DFT results

CaPtSi₃ in Cmmm, no. 65 by optB86b-vdW => density of states within about 0.2 eV of the Fermi level 0.334 states/eV per atom
K₂TcF₆ in P3̄m1, no. 164 by LDA (remark: doubtful: the average over energy may be far from the value at the Fermi level itself, and can even change the other way) => density of states within about 0.2 eV of the Fermi level 1.711 states/eV per atom